DFT results

HSE06 with spin–orbit coupling predicts that hole-type charge carriers in MoAl2O6 (P4_2/mnm) has a Seebeck coefficient (1e+18 cm⁻³ doping, 600 K) of 649 uV/K, a Seebeck coefficient (1e+19 cm⁻³ doping, 600 K) of 451 uV/K, a Seebeck coefficient (1e+20 cm⁻³ doping, 600 K) of 257 uV/K and a Seebeck coefficient (1e+21 cm⁻³ doping, 600 K) of 91 uV/K.